Simulation summary

| crystal | symmetry | functional | energy of mixing from Hg2Zn3Se3Te2 and Hg2Zn3S3Te2 in the Cm structure [meV/atom] |
|---|---|---|---|
| monoclinic Hg$_{2}$Zn$_{3}$SeS$_{2}$Te$_{2}$ | No. 8 | r2SCAN | 1.649 |
| monoclinic Hg$_{2}$Zn$_{3}$Se$_{2}$STe$_{2}$ | No. 8 | r2SCAN | 0.165 |